| Formula | Symmetry | Theory | Result |
|---|---|---|---|
| AgAuS | P2$_1$/m | rVV10 | lattice constant a 4.170 Å; lattice constant b 6.048 Å; lattice constant c 5.860 Å |
| Ti2MoCo | P4/mmm | rev-vdW-DF2 | D(E) averaged from about 0.4 eV below to about 0.4 eV above E$_F$ 0.943 states/eV per atom; spin polarization ratio near the Fermi energy -1.76 %; maximum atom-resolved spin moment 0.390 Bohr magnetons |